According to transition-state theory on optB88-vdW//r²SCAN+rVV10 (no better than guessing on published processes), the initial uptake of methoxo(methyl)bis(methylcyclopentadienyl)hafnium after the inhibitor butanal (100 Pa; a layer with a one-molecule gap in each cell wherever it stays) on bare W(110) versus amorphous Si3N4 with 4.3 NH2 and 4.3 NH per nm² (precursor at 10 Pa) (remark: r2SCAN+rVV10 missed its lab check on sticking probabilities; first steps on ideal surfaces, not a film's selectivity; one patch of a glass that a learned potential made; the slab has a lower form; this approach missed its lab check on selectivity; uptake on W(110) may be too high) has a log10 uptake rate on W(110) minus log10 uptake rate on Si3N4 at 150 °C of -0.3, a log10 uptake rate on W(110) minus log10 uptake rate on Si3N4 at 250 °C of -0.1 and a log10 uptake rate on W(110) minus log10 uptake rate on Si3N4 at 350 °C of 0.1.